## uncovered cubic TaN(100) in a distorted form, reaction C2H3O2* → CH3* + CO2 at a full inhibitor layer of acetic acid (bound by AcOH → C2H3O2* + ½ H2; 5.2 per nm²), lateral cell area: 1.54 nm²
r²SCAN+rVV10 results
remark: the ideal slab's distortion is peculiar to this cell
C-C distance at the transition state (a bond that the reaction breaks): 2.18 Å
O-Ta distance at the transition state (a bond that the reaction breaks, shorter of two): 2.19 Å
O-Ta distance at the transition state (a bond that the reaction breaks, longer of two): 4.25 Å
lower bound on the transition state's imaginary frequency: 447 cm-1